compound & symmetry & theory & remark & energy of formation [eV/atom] \\
\hline
monoclinic Al$_2$Mg$_4$Y$_3$ & C2/m, #12 & PET-OMat-S (machine-learned potential) & - & -0.21 \\
CaGa2Sb & P4/mmm & HSE06 & - & -0.38 \\
Hf3Zr3RuSb2 & P-62m & r2SCAN & - & -0.65 \\
trigonal SnIn$_2$Au$_2$ & P3m1, #156 & LDA & doubtful: it includes the strain energy of another functional's geometry & 0.01 \\